We ran r²SCAN on AgScMoO<sub>5</sub> in P2<sub>1</sub>2<sub>1</sub>2<sub>1</sub>, No. 19 and found that its net moment is 0.00 μB/atom. We ran r²SCAN+rVV10 on Sc<sub>3</sub>InSe<sub>6</sub> in P3m1, No. 156 and found that its calculated band gap is 0.92 eV. When Be<sub>2</sub>AlO<sub>2</sub>N in P3m1, No. 156 is calculated with r²SCAN, the bulk modulus is 237 GPa. We ran r²SCAN+U on MgZnGa<sub>2</sub>O<sub>5</sub> in Pna2<sub>1</sub>, No. 33 (NM calculation) and found that its volume is 10.1 Å³/atom. When InGaV<sub>2</sub>O<sub>6</sub> in Pna2<sub>1</sub>, No. 33 is calculated with HSE, the calculated least direct gap is 2.53 eV and the density is 5.67 g/cm³. When CuAu-type NaBi is calculated with r²SCAN+rVV10, the volume is 27.7 Å³/atom. We ran r²SCAN+rVV10 on CaZnUO5 in P-1 and found that its volume is 14.1 Å³/atom. We ran r²SCAN+U on MnSnO<sub>4</sub> in I4<sub>1</sub>md, No. 109 and found that its bulk modulus is 218 GPa.